DFT results

Calculations on O migration by the vacancy mechanism in Si3N4 [P63/m] (β-phase, on N's site, paired with a vacancy of N, charge +2) with HSE06 (remark: At the highest saddle the closed shell isn't the lowest electronic state) yield an E$_{mig}$ along [0 0 1] of 5.27 eV and an energy at the top of the highest solute-atom jump of 4.95 eV.
Calculations on Al vacancy migration in Ti$_2$AlC MAX phase [P6$_3$/mmc] (path: the easiest) with r²SCAN on a learned potential's paths yield a migration energy of 0.91 eV.